Simulation summary

crystal	method	reaction energy of the hop [eV]	migration energy barrier [eV]
Si jump along the Si(IV)–O–Si(IV) linkage in the amorphous SiO$_{2}$ network (model G, crossing no. 21, Si–O–Si angle of 130°)	r2SCAN (CP2K, relaxed)	-0.422	0.00519
C diffusion via the O–Si⁴⁺–O path around site 8 (∠Si–O–Si = 129° and 153°) in Si(110)/SiO$_{2}$ interface model A at a strain of +4.0%	PET-MAD (a learned potential)	-0.545	1.79